Sc5Si3 [No. 193], (10-12) face
functional: r2SCAN meta-GGA
electron work function: 3.72 eV

RbCuPdS5 [No. 11]
functional: r2SCAN+rVV10
smallest principal value of the conduction-band effective mass tensor: 1.68 m0
effective electron mass m_n* in the direction of largest mass: 2.79 m0
DOS effective mass of electrons m_de: 4.88 m0
CB to CB+1 separation ΔE at the CBM k-point: 0.04 eV
minimum CB to CB+1 separation ΔE_min around the CBM: 0.00 eV
magnitude of the exchange splitting of the conduction band edge: 0.00 eV

Ta2Nb5W5 [No. 12]
functional: r2SCAN meta-GGA
ρ: 14.21 g cm⁻³
cohesion energy: 7.38 eV atom⁻¹
total density of states (TDOS) at E_F: 0.802 per eV per atom

Ti4AlSiN2 [P-6m2]
functional: r2SCAN meta-GGA
calculated band-gap energy: 0.00 eV